First-principles data

1. ZrN(100) from a bare start, with 9.5 N per nm² substituted, each by 2 O, reaction N(surface) + O2(g) → 2 O(surface) + 1/2 N2(g), 0.84 nm² surface cell: rev-vdW-DF2//r2SCAN+rVV10 (remark: not checked against measurements; a rebuilt layer, which a real surface needn't reach; the slab may be too thin) integral reaction energy at this coverage, averaged from zero coverage -6.74 eV
2. rutile GeO2 in P42/mnm, Tc on Ge's site, net spin 1 μB at charge +2 and 2 μB at charge +1: HSE06 (remark: from an extrapolated curve; such barriers missed their lab check, and real ones can be far lower) classical electron trapping barrier from configuration-coordinate potential energy curves, defect charge +2 before capture 2.01 eV